DFT results

Formula, Symmetry, System, Functional, Remark, Result
stannite-type CuMn2InSe4, I-42m, -, r²SCAN, -, frequency of the lowest Γ-point optical mode (negative values denote imaginary frequencies) 59.28 cm^-1
Au4Sc, "I4/m, no. 87", "[110] axis strained by +2.4%, remaining dimensions unchanged", r²SCAN, -, frequency of the lowest Γ-point optical mode (negative values denote imaginary frequencies) 65.20 cm^-1
VP2, C2/m, +1.6% uniaxial strain along [001], PET-MAD-S 1.6 (machine-learned potential), -, frequency of the lowest Γ-point optical mode (negative values denote imaginary frequencies) 222.9 cm^-1
Al3In2P5, "I-4m2, no. 119", 3 GPa, PBEsol, -, frequency of the lowest Γ-point optical mode (negative values denote imaginary frequencies) 53.38 cm^-1
CHf3N3V, "I4mm, no. 107", -, PET-OMat-S (machine-learned potential), not the ground state, frequency of the lowest Γ-point optical mode (negative values denote imaginary frequencies) 140.2 cm^-1
europium dicarbide, "I4/mmm, no. 139", (001) plane strained biaxially by +2%, r²SCAN, -, frequency of the lowest Γ-point optical mode (negative values denote imaginary frequencies) 201.0 cm^-1
AsB4PSb2, "Pmm2, no. 25", -, PET-MAD-S 1.6 (machine-learned potential), -, frequency of the lowest Γ-point optical mode (negative values denote imaginary frequencies) 113.9 cm^-1
CaMgSe2, "R-3m, no. 166", -, PBEsol, -, "frequency of the lowest Γ-point optical mode (negative values denote imaginary frequencies) 116.4 cm^-1; average electronic part of the relative permittivity 6.271; lattice thermal conductivity at 300 K, averaged over x, y and z 6.546 W/m·K; κL perpendicular to c at 300 K 6.171 W/m·K; c-axis phonon thermal conductivity κph at T = 300 K 7.298 W/m·K; direction-averaged lattice contribution to the thermal conductivity at 300 K with every element isotopically pure 6.827 W/m·K"